Q: What does PBEsol give for a film with its surfaces parallel to the (110) planes of Zn₂Ag₆Au (film thickness ~11 Å, plane indexed on the ordered lattice, Pd replacing the outermost Ag atoms) (remark: doubtful: the cells may differ in a second way, such as a distortion that only some of them made, so their differences needn't come from the stated change)?
A: The work function is 4.78 eV.

Task: estimate the PBEsol result for a (110) film of Ti2NbSb (about 10 Å thick (on the ordered crystal's own axes)).
Answer: work function 4.32 eV

Task: estimate the PBEsol result for the (100) facet of NiCaCN (P4/nmm, no. 129) (slab thickness = 6.8 Å).
Answer: work function 3.00 eV

Q: What does r2SCAN give for a two-dimensional structure of PdCr₂Te₆ (P3̄1m, no. 162) (number of layers: 2)?
A: The work function is 5.22 eV.